Simulation summary

## Ge5 Y3 (Fdd2)
DFT (r2SCAN) results
r2SCAN superconducting gap anisotropy on the Fermi surface: 64 %
ξ_clean (r²SCAN): 55 nm
defect-free London length λ_L with the r2SCAN functional: 101 nm
r2SCAN-calculated λ × mean-squared phonon energy: 171 meV²
logarithmic moment ω_log of the Eliashberg spectral function at the r2SCAN level: 10.8 meV